First-principles data

Task: estimate the BEEF-vdW result for the (100) surface plane of monoclinic ZrTi4Ir [C2/m] (8.1 Å thick film).
Answer: calculated bandgap energy 0.00 eV

Q: What does HSE03 give for tetragonal Ga6Sn [P4/nbm]?
A: The calculated bandgap energy is 0.00 eV.

Q: What does optB86b-vdW give for Sn5S6 [C2/m]?
A: The calculated bandgap energy is 0.25 eV.

Task: estimate the HSE06 result for a (100)-oriented slab of HfCuSi2 (roughly 7 angstroms thick).
Answer: calculated bandgap energy 0.00 eV

Task: estimate the HSE06 result for a (0001)-oriented slab of ordered GaP0.5As0.5 (thickness ≈ 13 Å, Al substituted for the outermost Ga).
Answer: calculated bandgap energy 0.00 eV

Q: What does TASK give for tetragonal Ba2CuN2 [I4/mmm]?
A: The calculated bandgap energy is 0.00 eV.

Task: estimate the HISS result for the (110) surface plane of tetragonal Zr5TaZn4 [P4/mmm] (4.7 Å thick film).
Answer: calculated bandgap energy 0.00 eV

Q: What does HSE06 give for the (10-10) surface plane of rhombohedral MgNi4Ga3 [R-3m] (3.6 Å thick film)?
A: The calculated bandgap energy is 0.00 eV.